{"compound": "CrPt₄Cu₃", "space_group": "C2/m", "system": "Cu-site Pd (next to 4 Cr and 8 Pt), sublattice concentration 1/12", "method": "HSE06", "remark": "doubtful: it includes the strain energy of another functional's geometry", "energy of substitution [eV]": 0.2}
{"compound": "Cd₂ZnSe₃", "space_group": "Cmc2₁", "system": "(1 1 0) surface, t_film = 12.3 Å", "method": "HSE06", "surface energy σ [J/m2]": 0.3}